{"formula": "Mg2Pb", "sg": "P-62m", "xc": "Meep, on r²SCAN", "wire-grid polarizer extinction ratio at 248 nm [dB]": 17.5, "WGP transmittance at 248 nm [%]": 52}
{"formula": "LuCu2O4", "sg": "I41/a", "xc": "Meep, on r²SCAN+U with the gap of HSE06", "wire-grid polarizer extinction ratio at 248 nm [dB]": 20.3, "WGP transmittance at 248 nm [%]": 46}
{"formula": "PuTa₂Ru₃", "sg": "No. 123", "xc": "Meep, on r²SCAN", "wire-grid polarizer extinction ratio at 248 nm [dB]": 32.7, "WGP transmittance at 248 nm [%]": 49}
{"formula": "Sr₃MnTi₂O₉", "sg": "No. 164", "xc": "Meep, on r²SCAN+U with the gap of HSE06", "wire-grid polarizer extinction ratio at 248 nm [dB]": 29.6, "WGP transmittance at 248 nm [%]": 45}
{"formula": "AcHg2O", "sg": "P21/m", "case": "gap: HSE06, wavelength: 248, period: 100, width: 30, height: 150", "xc": "an index that was given by hand", "remark": "with an index that was given by hand", "wire-grid polarizer extinction ratio at 248 nm [dB]": 16.5, "WGP transmittance at 248 nm [%]": 41, "n (film, λ = 248 nm)": 1.54, "optical constant k of the film at 248 nm": 1.46}